Simulation summary

| compound | case | functional | remark | log10 of the equilibrium fractional coverage of the molecular (non-dissociated) precursor state at 250 °C, ignoring its reactions |
|---|---|---|---|---|
| β-Si3N4(0001) surface with OH and NH densities of 6.0 and 6.0 nm⁻², respectively | dichlorobis(cyclopentadienyl)hafnium adsorbed, 1.50 nm² cell, gas at 10 Pa | transition-state theory on HSE06-D3(BJ)//r2SCAN+rVV10 | not checked against measurements; the slab has a lower form | -6.2 |
| amorphous SiO2 surface with an OH density of 4.1 nm⁻² | RuO4 adsorbed on a full inhibitor layer of butanoic acid (bound by nPrCOOH + OH* → C4H7O2* + H2O; 3.4 per nm²), less one molecule per cell,, 1.45 nm² cell, gas at 10 Pa | transition-state theory on HSE06-D3(BJ)//r2SCAN+rVV10 | not checked against measurements; one patch of a glass that a learned potential made; the slab has a lower form; with estimated vibrations | -7.3 |